Simulation summary

Calculations on Cs4PdHgSb2 (C2/m) with DFT (r2SCAN) yield an energy of formation of -0.5 eV per atom.
With DFT (r2SCAN), we obtain for ZrBe2SiN4 (I-42m) an energy of formation of -1.3 eV per atom.
With DFT (r2SCAN), we obtain for BeB2 (beryllium diboride) (F-43m) an energy of formation of 0.0 eV per atom. When BeB2 (phase not stated) is measured, the formation enthalpy is -15.5 kcal/mol (298 K).
Calculations on Mn2Ti3Si3 (Cmcm) with DFT (r2SCAN) yield an energy of formation of -0.6 eV per atom.
With DFT (r2SCAN), we obtain for AlMnLiH7 (P1) (spin-unpolarized) an energy of formation of -0.1 eV per atom.
With DFT (r2SCAN), we obtain for Tl2KCs2F5 (P42/m) an energy of formation of -2.4 eV per atom.
Calculations on Bi5MgDy4 (P-3m1) with DFT (r2SCAN) yield an energy of formation of -0.9 eV per atom.
With DFT-PBE, we obtain for rock salt zirconium monoboride (Fm-3m) an energy of formation of -0.4 eV per atom.
Calculations on RuVAs (Pnma) with DFT (r2SCAN) yield an energy of formation of -0.4 eV per atom.
With DFT (r2SCAN), we obtain for Ga2InOs (P-421m) an energy of formation of -0.2 eV per atom.
With r2SCAN+U, we obtain for Co2BiLaO6 (P4mm) an energy of formation of -1.8 eV per atom.
With DFT (r2SCAN), we obtain for Mn2Ba2O5 (C2) an energy of formation of -2.6 eV per atom.